At the DFT (r2SCAN) level, rocksalt HfC shows an electronic DOS in a window of about ±0.2 eV centered on the Fermi energy of 0.119 states/eV per atom, a free-carrier plasma energy averaged over all directions of 3.669 eV and a ρ × λ (directional average) of 28.10 10⁻¹⁶ Ω m². At the DFT-PBEsol level, a 2D form of Sr$_2$CuO$_2$I$_2$ (biaxially strained in plane by -0.5%) (remark: doubtful) shows an electronic DOS in a window of about ±0.2 eV centered on the Fermi energy of 0.185 states/eV per atom. At the PBE+D3(BJ) level, monoclinic HfSnS$_4$ (C2/m) (ε_[001] = -1.2%, uniaxial) (remark: doubtful) shows an electronic DOS in a window of about ±0.2 eV centered on the Fermi energy of 0.056 states/eV per atom. At the DFT-PBEsol level, rhombohedral ZrMoN$_2$ (R-3m) shows an electronic DOS in a window of about ±0.2 eV centered on the Fermi energy of 0.517 states/eV per atom and a ⟨v$_F$⟩ of 4.951 10⁵ m/s. According to DFT-PBEsol, CoCuAl2 (P4/mmm) has an electronic DOS in a window of about ±0.2 eV centered on the Fermi energy of 0.479 states/eV per atom, a ⟨v$_F$⟩ of 4.639 10⁵ m/s, a spin polarization P close to the Fermi level of 1.69 % and a maximum atom-resolved spin moment of 0.301 μB. According to BLYP, trigonal HfWN$_2$ (P-3m1) has an electronic DOS in a window of about ±0.2 eV centered on the Fermi energy of 0.217 states/eV per atom and a ⟨v$_F$⟩ of 4.271 10⁵ m/s. At the DFT (r2SCAN) level, RhO2 (P42/mnm) (+0.75% uniaxial strain along [110]) shows an electronic DOS in a window of about ±0.2 eV centered on the Fermi energy of 0.599 states/eV per atom. According to DFT (LDA), orthorhombic NbW$_2$Si$_6$ (C222) (ε_[100] = +1%, uniaxial) has an electronic DOS in a window of about ±0.2 eV centered on the Fermi energy of 0.248 states/eV per atom. According to revPBE, PtNiSi2 (Pmn21) (+1.6% biaxial strain in the (100) plane) has an electronic DOS in a window of about ±0.2 eV centered on the Fermi energy of 0.321 states/eV per atom. At the LAK level, orthorhombic ordered Li$_2$Sn$_{0.5}$Si$_{0.5}$P$_2$ (Amm2) shows an electronic DOS in a window of about ±0.2 eV centered on the Fermi energy of 0.184 states/eV per atom. At the RPBE level, Cu2FeSnS4 (I-42m) (+4.5% uniaxial strain along [110], other dimensions held) shows an electronic DOS in a window of about ±0.2 eV centered on the Fermi energy of 0.302 states/eV per atom, a spin polarization P close to the Fermi level of -61.07 % and a maximum atom-resolved spin moment of 3.225 μB. According to DFT-PBE, Au4Ag (C2/m) has an electronic DOS in a window of about ±0.2 eV centered on the Fermi energy of 0.276 states/eV per atom.